[r²SCAN] a-InGaZnO (In:Ga:Zn = 2:2:1), O atom (bonded to 1 In, 1 Ga and 1 Zn; to 1 In, 1 Ga and 2 Zn without the defect; 3.66 Å from the defect) at interstitial H (charge -1; as a hydroxyl; nearest metals Zn at 2.3 Å, Zn at 2.4 Å, Ga at 2.7 Å, Zn at 2.7 Å and Ga at 2.7 Å) (remark: not checked against measurements; a learned potential made the glass; the structure isn't a minimum in HSE06; metals trap two of the electrons, and in HSE06 such forms are almost never as stable as charge +1; without the cell's charged background, about 0.2 eV higher per unit of positive charge; with the core hole its sign may differ): initial-state O 1s core-level binding energy shift relative to the O average in the defect-free film = -0.41 eV, initial-state contribution to the O 1s binding energy shift, referenced to the same atom with no defect present = -0.49 eV
[RPBE ΔSCF on r2SCAN+rVV10 geometries] bare cubic TaN(100), distorted, C atom (bonded to O and Mo; one of 4 alike) of intact adsorbed Mo(CO)6, coverage 0.65 per nm² (remark: its lab check passed, but had no case like this; the thin slab distorts; the surface is metastable, as it has a lower form; the slab is probably too thin, so it may be 0.4 eV off): BE(C 1s) relative to the Fermi edge with single-line experimental calibration = 286.00 eV
[r2SCAN ΔSCF] HfZrO4 (Pc), N on O's site next to a vacancy of O, polar orthorhombic phase, Hf and Zr in alternate (001) planes, charge +3, on the O site with 2 Hf at 2.04 to 2.14 Å and 1 Zr at 2.17 Å and the O site with 2 Zr at 2.03 to 2.16 Å and 1 Hf at 2.13 Å, atom: N with 1 O at 1.51 Å, 2 Hf at 2.17 to 2.34 Å and 1 Zr at 2.19 Å, part of the defect (remark: such values missed their lab check): ΔEB(N 1s) relative to N_O (q = -1) = 3.46 eV, initial-state contribution to the N 1s core-level shift relative to substitutional N on the O site in charge state -1 = 3.23 eV, core-hole screening contribution to the N 1s binding-energy shift with respect to substitutional N_O with charge -1 = 0.23 eV
[RPBE-D3//r2SCAN+rVV10] AlMe3 adsorbed on Si(100)-(2×1), with one OH and one H on each dimer, and every OH on the same side of the row, coverage 0.85 per nm², reacted: split into AlC2H7O (with OH from the surface, on O) and CH3 (on Si), 1 Al-C bond opened (remark: not checked against measurements; counts from the monomer, though the vapour can be largely dimers; other products may be lower): reactive adsorption energy relative to the gas-phase molecule (negative = exothermic) = -1.57 eV
[rev-vdW-DF2//r2SCAN+rVV10] OH-terminated 4H-SiC(0001) (one OH per surface Si) with 6.1 OH/nm² replaced by Cl, removal of one surface atom as CCl4(g), A = 0.98 nm² per surface cell (remark: not checked against measurements; an upper bound; on the hexagonally stacked one of this polytype's two terraces; the starting surface has a lower form): minimum removal energy over the sites sampled, any ligands coming from the surface = 13.06 eV
[r2SCAN ΔSCF on HSE06+D3(BJ) geometries] single-layer WSe₂ with an amorphous HfO₂ overlayer, Hf atom (bonded to 7 O at 2.07 to 2.36 Å; 6.6 Å into the amorphous HfO2 from the interface) in a stack (remark: atoms' shifts narrowly missed their lab check; one small model of the interface; the frozen core made Hf's shifts 21% too large in test molecules): Hf 4f BE shift (reference: mean peak position inside the amorphous HfO₂ film) = 0.22 eV
[transition-state theory on rev-vdW-DF2//r2SCAN+rVV10] amorphous Al₂O₃ with 7.2 OH per 100 Å² of surface, MoOCl4 adsorbed, slab cell with a surface area of 1.11 nm² (remark: not checked against measurements; includes a surface proton's move; one patch of a glass that a learned potential made; the slab has a lower form): kB T² d ln k_des/dT for molecular desorption at 250 °C = 1.17 eV, log10 of the molecular desorption rate constant in s⁻¹ at 150 °C = 3.8, log10 of the molecular desorption rate constant in s⁻¹ at 250 °C = 6.5, log10 of the molecular desorption rate constant in s⁻¹ at 350 °C = 8.3, log10 of the molecular desorption rate constant in s⁻¹ at 450 °C = 9.6
[ωB97M-V/SMD//B3LYP-D4] aqueous etch step in which H2O cleaves the Ge-Ge bond of GeH(SiH₃)₂-GeH₃ (cluster model of SiGe), pure water, 3 explicit water molecules added, direct reaction, no adduct formed (remark: this method missed its lab check; ωB97M-V's barriers for Ge and SiGe are far above those from measured etch rates): free energy of activation ΔG_act (25 °C, max. rise from reactants or any prior minimum) = 187.6 kJ/mol, log10 of the per-bond transition state theory rate in s⁻¹ at 25 °C in pure H2O = -20.1
[optB88-vdW//r2SCAN+rVV10] clean tungsten (110) surface, inhibitor layer of pyrrole (bound by pyrrole → C4H4N* + ½ H2), slab cell with a surface area of 1.48 nm² (remark: r2SCAN+rVV10 missed its lab check on layers' densities and losses; the full layer is unfavourable at 200 °C and 100 Pa): incremental reaction energy per molecule from 4 to 4.7 molecules per nm² = -0.41 eV, incremental reaction energy per molecule from 4.7 to 5.4 molecules per nm² = 0.38 eV
[PBEsol + Boltzmann transport with a constant mean free path] cubic YB₆ (yttrium hexaboride) (Pm3̄m), at the r2SCAN equilibrium geometry (remark: not checked against measurements): Δρ⊥/ρ0 (orbital, averaged over three axes, Bλ = 100 T·nm) = 0.90 %, Δρ⊥/ρ0 (orbital, averaged over three axes, Bλ = 1000 T·nm) = 13 %, longitudinal orbital magnetoresistance Δρ/ρ at Bℓ = 100 T nm, averaged over three axes = 1.0 %, longitudinal orbital magnetoresistance Δρ/ρ at Bℓ = 1000 T nm, averaged over three axes = 14 %
[LAK + Landauer transport] Al substituting for Ni at the asymmetric 35.4° grain boundary (1 -4 1)/(-11 -4 5) (Σ27) in CsCl-type NiAl, lowest arrangement found, 3.83 antisite atoms per nm² (remark: the same calculation in r2SCAN missed its lab check on pure metals' clean boundaries; includes any change in the boundary's own structure): RA_doped − RA_clean = 0.243 fΩ m²
[HSE] wurtzite Zn₀.₆₇Mg₀.₃₃O with 4.17% of the anions replaced by S, fully relaxed, single Zn₃₂Mg₁₆O₄₆S₂ SQS, single domain (remark: not checked against measurements): second-order elastic constant C11 = 202 GPa, second-order elastic constant C12 = 110 GPa, second-order elastic constant C13 = 96 GPa, second-order elastic constant C33 = 191 GPa, second-order elastic constant C44 = 46 GPa
[rev-vdW-DF2] elementary step NHN* + * → NH* + N* on Ni(111): breaking N–N bond length in the transition state = 1.74 Å, imaginary frequency of the transition state (magnitude, rigid slab) = 562 cm-1, q_Bader(ads) at the TS = -1.02 e, ZPE correction to Ea,fwd = -0.02 eV
[optB88-vdW//rev-vdW-DF2] *CHNH₂ → *CHNH + *H on NbSi₂(101̄2) (Si-terminated) (remark: the same calculation in rev-vdW-DF2 missed its lab check; the surface itself rearranges): reaction barrier measured from the adsorbed reactant = 1.00 eV
[PBE0-D3(BJ)//ωB97X-D3(BJ)] gaseous SnMe2(OH), name: hydroxodimethyltin (remark: not checked against measurements): IE_v = 7.54 eV, adiabatic ionization energy (AIE) = 6.61 eV, E(neutral) − E(anion) with both at the neutral equilibrium geometry = 1.12 eV, EA_adiab = 1.76 eV, anion VDE = 2.31 eV
[RPBE-D3//r2SCAN+rVV10] AlMe3 adsorbed on a free monolayer of h-BN, associative (non-dissociative) adsorption at 0.74 nm⁻² (remark: not checked against measurements): adsorption energy relative to ½ Al2Me6 = -0.07 eV
[LAK with a full core hole on r2SCAN geometries] amorphous In-Ga-O with In:Ga = 1:1, O atom (of a hydroxyl; neighbours In at 2.13 Å (which has 6 O), In at 2.16 Å (5 O), Ga at 2.28 Å (6 O); H at 0.985 Å; 0.99 Å from the defect) at interstitial H (charge +1; as a hydroxyl; nearest metals In at 2.6 Å, Ga at 2.8 Å, In at 2.8 Å, Ga at 3.0 Å and Ga at 3.0 Å), 1 eV broadening applied, energy calibrant: measured ZnO peak (remark: not checked against measurements; a learned potential made the glass): O K-edge XAS peak cross-section (1st of 4 peaks) = 0.78 Mb, σ_abs at O K-edge peak 2 of 4 = 1.05 Mb, O K-edge XAS peak height (absolute cross section, 3rd of 4 peaks) = 1.14 Mb, oxygen K-edge X-ray absorption cross section at peak 4 of 4 = 0.42 Mb
[GGA-PBEsol] Q³ α-cristobalite SiO₂(101) surface (4.9 SiOH nm⁻²), band of the rock of SiH2 bonded to I and O (mixed with the twist of SiH2 bonded to I and O; skeletal bend at SiH2 bonded to I and O; one mode per cell) at the reacting site before the step O-SiH2I* + H2O → O-SiH2(OH)* + HI (earlier: SiH2I2 binds at O-H and loses I as HI), A_cell = 1.6 nm² (remark: not checked against measurements; rough, from few k-points): sum of the two in-plane components of the infrared intensity per cell = 19 km/mol
[r²SCAN] a-InGaZnO₄ (cooling rate 270 K/ps), O atom (bonded to 3 In and 1 Ga; 3.11 Å from the defect) at interstitial H (charge -1; as a hydroxyl; nearest metals Ga at 2.4 Å, In at 2.5 Å, Zn at 2.5 Å, In at 2.8 Å and In at 2.8 Å) (remark: such values missed their lab check; a learned potential made the glass; metals trap two of the electrons, and in HSE06 such forms are almost never as stable as charge +1; includes a lasting rearrangement of the glass): ¹⁷O quadrupole coupling constant (C_Q) = -2.39 MHz, electric field gradient asymmetry parameter = 0.54
[ωB97M-V//r2SCAN+rVV10] (101̄4) MgCl₂ surface, reaction Mg(CH3CN)* + CH3CN(g) → Mg(CH3CN)2* at a top Mg atom (originally bonded to 5 Cl), A = 1.56 nm² per surface cell (remark: not checked against measurements; a state may be metastable): reaction energy ΔE for taking up the ligand = -0.65 eV
[r2SCAN with semicore states] a-InGaZnO (In:Ga:Zn = 1:3:6), O atom (bonded to 1 Ga and 3 Zn at 1.84 to 2.35 Å), defect-free, melt-quenched sample 2 (remark: such values missed their lab check; a learned potential made the glass; the sign means little, as η is near 1): ¹⁷O quadrupole coupling constant (C_Q) = -2.59 MHz
[r²SCAN] Ge (Fd-3m), in compression along [110], other stresses relaxed: Ge–Ge bond length (most elongated bond, 0% compressive strain) = 2.460 Å, Ge–Ge bond length (most elongated bond, 0.8% compressive strain) = 2.459 Å, Ge–Ge bond length (most elongated bond, 2% compressive strain) = 2.458 Å, Ge–Ge bond length (most elongated bond, 4% compressive strain) = 2.455 Å, Ge–Ge bond length (most elongated bond, 6% compressive strain) = 2.452 Å, Ge–Ge bond length (most elongated bond, 8% compressive strain) = 2.451 Å
[r²SCAN] polar orthorhombic HfO₂ (space group Pca2₁), in-plane lattice fixed to the polar phase's (101) plane at +2% biaxial strain, most stable orientation of this phase (remark: not checked against measurements): relative energy with respect to the ferroelectric Pca2_1 film = 0.0 meV per formula unit
[PBE0-D3(BJ)] gas-phase reaction SnCl2(NMe2)2 → SnCl(NMe2)2 + Cl: d(Sn-Cl) to the leaving ligand in the reactant = 2.331 Å, total Wiberg-Mayer bond order to the dissociating ligand = 0.78, relaxed force constant of the dissociating bond = 210 N/m, sum of Bader atomic charges over the leaving ligand in the reactant = -0.59 e, unrelaxed electronic dissociation energy = 379 kJ/mol
[scalar-relativistic r2SCAN] free pair of neutral iodine and tungsten atoms, for the lowest-energy unrestricted determinant found: expectation value of the total spin-squared operator S² at r = 1.5 Å = 0.76, expectation value of the total spin-squared operator S² at r = 1.6 Å = 3.77, expectation value of the total spin-squared operator S² at r = 1.8 Å = 8.77, expectation value of the total spin-squared operator S² at r = 2 Å = 8.77, expectation value of the total spin-squared operator S² at r = 2.2 Å = 8.77, expectation value of the total spin-squared operator S² at r = 2.4 Å = 8.77
[rev-vdW-DF2] Ag_Al defect 2.4 Å below the Al(111) surface (remark: this method missed its lab check on pure metals): E_f(Ag_Al) with respect to solid Ag and Al = 0.09 eV, segregation energy E_seg with respect to the same type of site at a depth of 4.7 Å (negative if this site is favoured) = -0.02 eV
[one-shot HSE06 on r2SCAN+rVV10 orbitals and geometries] a free-standing (0001) film of 6 cation layers cut from wurtzite (P63mc) ZnO, bare, faces named by its polarization as cut (remark: not checked against measurements; the film left that phase as it relaxed, and what it became depends on the search; the k-mesh can miss a band edge): IE (positive polar face) = 6.47 eV, E_vac − E_VBM at the negative polar surface = 6.46 eV, electron affinity of the positive polar surface = 3.45 eV, EA (negative polar face) = 3.44 eV, theoretical VBM–CBM gap (counting any surface states) = 3.02 eV
[r²SCAN] Mo self-diffusion along the Σ5 (210)[001] symmetric tilt grain boundary in bcc Mo (remark: this method missed its lab check; may depend on the cell's width): formation energy of the Mo self-interstitial atom (SIA) = 2.10 eV
[scalar-relativistic ωB97M-V] free pair of neutral scandium and bismuth atoms, lowest state found, E(AB) − E(A) − E(B) (remark: not checked against measurements): pair interaction energy at an interatomic distance of 0.3 Å = 9838.7 eV, pair interaction energy at an interatomic distance of 0.35 Å = 6607.6 eV, pair interaction energy at an interatomic distance of 0.4 Å = 4545.8 eV, pair interaction energy at an interatomic distance of 0.45 Å = 3224.7 eV, pair interaction energy at an interatomic distance of 0.5 Å = 2358.5 eV, pair interaction energy at an interatomic distance of 0.6 Å = 1331.8 eV
[optB86b-vdW] 5-layer stack of WSe2 in AbA CaC AbA CaC AcA stacking, atomic planes listed from the bottom, A/B/C for anions and a/b/c for cations (remark: not checked against measurements): interlayer spacing between layers 1 and 2 from the bottom (nearest atomic planes) = 3.199 Å, interlayer spacing between layers 2 and 3 from the bottom (nearest atomic planes) = 3.198 Å, interlayer spacing between layers 3 and 4 from the bottom (nearest atomic planes) = 3.198 Å, interlayer spacing between layers 4 and 5 from the bottom (nearest atomic planes) = 3.188 Å
[r²SCAN] amorphous In-Zn-O with In:Zn = 1:2, O atom (bonded to 2 In and 2 Zn; 2.57 Å from the defect) at an O vacancy holding one H (charge +1; as H on metal; the missing O was bonded to 1 In and 2 Zn; nearest metals Zn at 1.9 Å, In at 2.0 Å, Zn at 2.0 Å, In at 3.2 Å and Zn at 3.3 Å) (remark: such values missed their lab check; a learned potential made the glass): ¹⁷O quadrupole coupling constant (C_Q) = 2.17 MHz, electric field gradient asymmetry parameter = 0.20
[RPBE + harmonic transition-state theory on rescaled rev-vdW-DF2 geometries and vibrations] outward migration of hydrogen at Pt(111), the most weakly bound atom of an adsorbed layer of 14.8 H atoms/nm² (7 per cell), with the others left on the surface, from its most stable site 2.15 to 4.3 Å deep to that up to 2.15 Å deep, no tunneling (remark: not checked against measurements): log₁₀(k/s⁻¹) at 200 °C = 12.3, log₁₀(k/s⁻¹) at 300 °C = 12.4, log₁₀(k/s⁻¹) at 400 °C = 12.6